[SG4] Ag4Cu3Al (space group R3m, #160), (11-20)-oriented surface, 4.2 Å film (remark: doubtful: it includes the strain energy of another functional's geometry): surface energy = 1.37 J/m²